Calculated properties

formula; space group; method; result
Ti2Nb3Si4; P21/c; r²SCAN; "interband ε2 at 0.5 eV 70; interband ε2 at 0.75 eV 52; interband ε2 at 1 eV 38; interband ε2 at 1.25 eV 30; interband ε2 at 1.5 eV 25; interband ε2 at 2 eV 19"
τ-MnAl; P4/mmm; r²SCAN; "interband ε2 at 3 eV 13; interband ε2 at 5 eV 12"
CaLa2Rh4Sn3; P-4m2; r²SCAN; "interband ε2 at 0.5 eV 54; interband ε2 at 0.75 eV 38; interband ε2 at 1 eV 30; interband ε2 at 1.25 eV 18; interband ε2 at 1.5 eV 15; interband ε2 at 2 eV 20"
Mg2Rh4Si3; Cmce; r²SCAN; "interband ε2 at 0.5 eV 83; interband ε2 at 0.75 eV 51; interband ε2 at 1 eV 34; interband ε2 at 1.25 eV 26; interband ε2 at 1.5 eV 22; interband ε2 at 2 eV 15"
BaCu2Ga; P6_3/mmc; r²SCAN; "interband ε2 at 0.5 eV 27; interband ε2 at 0.75 eV 19; interband ε2 at 1 eV 20; interband ε2 at 1.25 eV 18; interband ε2 at 1.5 eV 14; interband ε2 at 2 eV 13"
HfPdAgAl; F-43m; r²SCAN; "interband ε2 at 0.5 eV 14; interband ε2 at 0.75 eV 22; interband ε2 at 1 eV 30; interband ε2 at 1.25 eV 30; interband ε2 at 1.5 eV 25; interband ε2 at 2 eV 12"
Ca3Rh4Al12; P6_3/mmc; r²SCAN; "interband ε2 at 3 eV 19; interband ε2 at 5 eV 9.4"
TlSn2Br6; C2/m; r2SCAN+rVV10; "interband ε2 at 3 eV 0.68; interband ε2 at 5 eV 3.9"
Pt5SiAs; P4/mmm; r²SCAN; "interband ε2 at 0.5 eV 57; interband ε2 at 0.75 eV 31; interband ε2 at 1 eV 46; interband ε2 at 1.25 eV 42; interband ε2 at 1.5 eV 43; interband ε2 at 2 eV 36"
Co3P2; P-4m2; r²SCAN; "interband ε2 at 3 eV 15; interband ε2 at 5 eV 9.8"
W5P4; I4/m; r²SCAN; "interband ε2 at 3 eV 16; interband ε2 at 5 eV 14"
MgNiSi; I4/mmm; r²SCAN; "interband ε2 at 3 eV 9.1; interband ε2 at 5 eV 8.8"
Zr6As2O; C2/m; r²SCAN; "interband ε2 at 3 eV 13; interband ε2 at 5 eV 10"
Th2Zn; I4/mcm; r²SCAN; "interband ε2 at 0.5 eV 110; interband ε2 at 0.75 eV 91; interband ε2 at 1 eV 78; interband ε2 at 1.25 eV 63; interband ε2 at 1.5 eV 51; interband ε2 at 2 eV 29"
BaIrAs2; Cmcm; r²SCAN; "interband ε2 at 3 eV 8.6; interband ε2 at 5 eV 8.0"
Y3TaN4; Cmmm; r²SCAN; "interband ε2 at 0.5 eV 31; interband ε2 at 0.75 eV 8.8; interband ε2 at 1 eV 15; interband ε2 at 1.25 eV 6.1; interband ε2 at 1.5 eV 4.6; interband ε2 at 2 eV 1.6"